First-principles data

oxygen vacancy (V_O) close to the interface between amorphous SiO2 and amorphous InGaZnO4 (model 2), 4.4 Å deep in the a-InGaZnO4 layer measured from interface 2, bonded to 1 Ga, 1 In and 1 Zn by HSE06 (remark: one site in one model) → net spin moment (charge state 0) 0.00 μB, shortest distance across the vacancy, Ga-Zn (charge state 0) 3.17 Å